LaAuO2 (R-3m) | HSE06 | calculated minimum vertical gap between the valence and conduction bands: 3.82 eV
CuCdAlTe3 (Cm) | r²SCAN | modulus of rigidity: 21 GPa | E-modulus: 56 GPa
(211) Ti6Al2C surface (Fm-3m) | r²SCAN | E_surf: 2.12 J m⁻²
BaMg5As4 (P-3m1) | r2SCAN+rVV10 | density: 3.90 g cm⁻³ | formation energy with respect to competing phases: 20 meV per atom | cohesive energy (E_coh): 3.30 eV/atom
(111) Li2MgSi surface (P-43m) | r²SCAN | E_surf: 0.68 J m⁻²
CaSn4Te5 (R-3m), temperature: 300 | r2SCAN+rVV10 | max. principal κL (300 K, BTE, r2SCAN): 1.14 W/(m K) | lattice contribution to the thermal conductivity at 300 K (directional average, single isotope per element, r2SCAN + BTE): 1.09 W/(m K) | τ_4ph⁻¹/τ_tot⁻¹ for heat-carrying modes (r2SCAN-BTE, T = 300 K): 24.4 % | phonon mean free path at which the normalized cumulative κL reaches 0.5 (BTE with r2SCAN, T = 300 K): 3.7 nm | κ_lat along the a axis at 300 K from the phonon Boltzmann equation in r2SCAN: 1.14 W/(m K) | b-axis κl at T = 300 K obtained by solving the BTE with the r²SCAN functional: 1.14 W/(m K)
KNbSI4 (C2) | a calculation of effective masses (r2SCAN on HSE06's structure, without spin-orbit coupling) | energy separation between the highest and second-highest valence bands at the VBM k-point: 0.27 eV
Li2AgGa2 (R-3m) | r²SCAN | electrical resistivity of a square nanowire 8 nm wide at 300 K (r2SCAN): 23.1 μΩ-cm
Bi2MgNb2O9 (I4/mmm) | r2SCAN+rVV10 | mean atomic volume: 12.9 Å³/atom
Hf2CuGe2 (C2/m) | r²SCAN | density: 11.25 g cm⁻³ | formation energy with respect to competing phases: 21 meV per atom | cohesive energy (E_coh): 5.46 eV/atom | total DOS at the Fermi energy: 0.37 per eV per atom
FePt2 (I4/mmm), double counting: fixed, kelvin: 600, wavelength: 800 | r2SCAN+DMFT at 600 K with a fixed double counting, paramagnetic, from the conductivity under 0.5 eV | DMFT plasma frequency from the optical conductivity below 0.5 eV: 6.23 eV
ordered In0.75Ga0.25Te (I-42m) | G0W0 from r2SCAN | inelastic mean free path of electrons at 5 eV from one-shot GW: 2.2 nm
(11-1) ordered AuGaTe1.5Se0.5 surface (C2) | r²SCAN | E_surf: 0.19 J m⁻²
MnNi7As2 (I4/mmm) | PBEsol | largest phonon-limited transport spin polarisation along any direction: 0.00 % | magnitude of the mean phonon-limited current spin polarization: 0.00 % | electrical resistivity due to phonon scattering at 300 K along the least resistive direction: 28.80 μΩ-cm
Bi4CdO9 (P2/c) | HSE06 | calculated VBM–CBM gap: 2.29 eV
TiAs (Fm-3m) | r²SCAN | density: 5.87 g cm⁻³ | formation energy with respect to competing phases: 99 meV per atom | cohesive energy (E_coh): 4.74 eV/atom | total DOS at the Fermi energy: 0.62 per eV per atom
BaH(OH) (P4/nmm) | r²SCAN | mean atomic volume: 14.0 Å³/atom
CaMg2P2 (P-3m1) | HSE06 | formation energy per atom: -1.08 eV/atom
zinc blende ZnSe (F-43m) | HSE06 | calculated minimum vertical gap between the valence and conduction bands: 2.42 eV | calculated band gap including spin-orbit coupling: 2.28 eV [lab value: band gap = 2.67 eV (zincblende), band gap = 2.67 eV (300 K, direct)]
CrMnSi2 (P21) | r2SCAN+DMFT at 600 K with a fixed double counting | resistivity change with the assumed scattering rate scaled by 0.1: 31 % | paramagnetic DMFT electronic thermal conductivity at 600 K: 10.2 W/(m K)
Cr4SiSe8 (F-43m) | r²SCAN | modulus of rigidity: 30 GPa | E-modulus: 76 GPa
LaMn6Ge6 (Cmmm) | r²SCAN | density: 6.95 g cm⁻³ | formation energy with respect to competing phases: 102 meV per atom | cohesive energy (E_coh): 3.83 eV/atom | total DOS at the Fermi energy: 0.35 per eV per atom
Ho4Zr3O12 (P-1) | r2SCAN+rVV10 | density: 7.60 g cm⁻³ | formation energy with respect to competing phases: -38 meV per atom
(010) RbScF4 surface (Pmmn) | r2SCAN+rVV10 | E_surf: 0.58 J m⁻²
Ba2Tl3Sn (Cm) | r²SCAN | ratio of the second-largest to the largest principal plasma energy: 0.88 | flat-surface absorptance averaged over the solar spectrum: 44 % | light transmittance τv of a layer of thickness 200 nm under daylight illumination: 0.00 % | quasi-static Q_LSPR (−ε1/ε2) at 555 nm: 0.09 | reflectivity R(λ = 555 nm): 57 % | ΔR between polarizations at 555 nm: 7 points
Cu3AsSe4 (I-42m), (110) surface | r²SCAN | E_surf: 0.31 J m⁻²
Mn2TiO4 (Imma) | HSE06, on the structure from r2SCAN+U | high-frequency dielectric constant: 4.73
ordered Mg0.5Zn0.5S (Pna2_1) | HSE06 | calculated VBM–CBM gap: 4.09 eV
cubic Laves phase LuCo2 (Fd-3m) | r2SCAN+DMFT at 600 K with a fixed double counting | resistivity change with the assumed scattering rate scaled by 0.1: 74 %
La4ZrON4 (R-3m), no spin | r²SCAN | modulus of rigidity: 77 GPa | E-modulus: 197 GPa
(10-10) Mn3Pt surface (P6_3/mmc) | r²SCAN | E_surf: 1.73 J m⁻²
chalcopyrite CuAlS2, temperature: 300, mass of: Al, mass: 63.5 | Boltzmann equation in r2SCAN, with Al's mass set to 63.5 | average lattice thermal conductivity at 300 K (BTE, r2SCAN) with the atomic mass of one element changed: 9.28 W/(m K) | lattice thermal conductivity along the most conductive direction at 300 K (BTE, r2SCAN, atomic mass of one element changed): 9.53 W/(m K) | κ_lat along the lowest-conductivity axis (T = 300 K, BTE, r²SCAN, mass of one atomic species changed): 9.16 W/(m K) | ratio of maximum to minimum directional lattice thermal conductivity at 300 K from the Boltzmann transport equation with r2SCAN and an altered atomic mass for one element: 1.04 | isotopically pure average lattice thermal conductivity at 300 K (r2SCAN, BTE, one element's mass changed): 9.32 W/(m K) | mean phonon Γ/ω at 300 K (r2SCAN BTE, atomic mass of one species altered): 3.00 %